At the DD-PBE0 on HSE06 geometries level, the O-O pair (O_i–O_i) in ferroelectric orthorhombic HfO2 (charge -1, spin 1/2, about C1 symmetry, nucleus: O with 1 O at 2.01 Å and 3 Hf at 2.05 to 2.47 Å, part of the defect and with the most spin) (remark: this charge is never the stable one; the electron may be partly the host's own) shows an isotropic ¹⁷O HFCC of -58.8 MHz, an anisotropic ¹⁷O hyperfine coupling constant b (A∥ = a + 2b) of -89.1 MHz, an eQV_zz/h at the ¹⁷O nucleus of -8.05 MHz and a ∫(ρ↑ − ρ↓) dV over the atom's Voronoi cell of 0.541 electrons.
According to LAK on r2SCAN geometries, an O atom (bonded to 3 Zn; 3.17 Å from the defect) at interstitial H (charge +1; as a hydroxyl; nearest metals Ga at 2.5 Å, Zn at 2.6 Å, In at 3.0 Å, Zn at 3.0 Å and Zn at 3.1 Å) in amorphous In-Ga-Zn oxide (In:Ga:Zn = 1:3:6) (remark: such values missed their lab check; a learned potential made the glass; the sign means little, as η is near 1) has an oxygen-17 quadrupolar coupling C_Q of 1.84 MHz.
According to HISS, Si on As's site next to a vacancy of As in zinc-blende GaAs in F-43m (net spin 1 μB at charge +1 and 0 μB at charge 0) (remark: one charge is never the lowest (negative U); one vibration describes it poorly; from an extrapolated curve; such values missed their lab check) has a dimensionless Huang–Rhys coupling constant S for the defect relaxing in charge state +1 from its charge 0 geometry of 83.
According to rev-vdW-DF2, the decomposition of surface-bound MoO2I2 to surface-bound MoO2I and I on Mo(321) with 7.2 coadsorbed CO per nm² (lateral cell area: 1.11 nm²) (remark: this method missed its lab check on clean surfaces' barriers; the layer rearranges into a higher form than its reference, and a lower one may exist; it may split as it lands; the saddle has no imaginary mode on a rigid slab; the surface itself rearranges) has an ETS − EIS, with the adsorbed reactant as initial state of 0.10 eV.
According to r2SCAN ΔSCF on r2SCAN+rVV10 geometries, an Al atom (bonded to 3 N, and to 3 O of the surface) of intact adsorbed Al(NMe2)3 on clean α-Al2O3(0001) surface (surface concentration Γ = 0.73 nm⁻²) (remark: its lab check passed, but had no case like this; partly dissociated, with a bond stretched by over 18%) has an Al 2p3/2 BE shift from the substrate signal of 1.11 eV, an Al 2p3/2 BE shift from the substrate line (initial-state part only) of 1.28 eV and a ΔBE_final(Al 2p3/2) vs. substrate peak of -0.17 eV.
At the DD-PBE0 on HSE06 geometries level, Si on C's site in 3C-SiC in F-43m (3C polytype, charge +1, spin 1/2, about Cs symmetry, nucleus: Si with 3 C at 1.86 to 1.88 Å and 1 Si at 2.16 Å, 2.16 Å from the atom with the most spin, mean of 2 alike) (remark: the isotropic part lacks core polarization) shows an A_iso(²⁹Si) of 6.72 MHz and a ²⁹Si anisotropic HFCC A_aniso (A∥ = A_iso + 2A_aniso) of -2.82 MHz.
At the PBEsol on r2SCAN geometries level, vacancy-assisted Ti migration in AlCTa2 in #194 (from substitutional Ti on the Al sublattice plus an Al vacancy, the most stable pair having Ti on an Ta site) (remark: not checked against measurements; the host rearranges differently round the pair and the lone vacancy) shows an Eb(solute–vacancy), with Eb > 0 for attraction of 0.13 eV.
At the ωB97X-D3(BJ) level, the {Rh(acac)(CO), PH3} reactant complex of the gas-phase oxidative addition giving RhH(acac)(PH2)(CO) (singlet; acac: acetylacetonate) shows a P–H distance (bond broken in the reaction) of 1.41 Å, a Mayer bond index of the P-H bond that the reaction cleaves of 0.95, a separation of the rhodium and phosphorus atoms between which the reaction forms a bond of 2.20 Å, a Mayer bond order of the Rh–P bond formed in the reaction of 0.99, a separation of the rhodium and hydrogen atoms between which the reaction forms a bond of 3.07 Å and a Mayer bond order of the Rh–H bond formed in the reaction of 0.00.